WSi3C4 (space group Amm2), -4.5% biaxial strain in the (001) plane, other dimensions held | GGA-PBEsol (remark: without LO-TO splitting) | ω$_{max}$(Γ) 897 cm^-1